Calculated properties

Within BEEF-vdW, Cu2CdGeSTe3 [No. 8] is found to have an average volume per atom of 27.8 Å3/atom.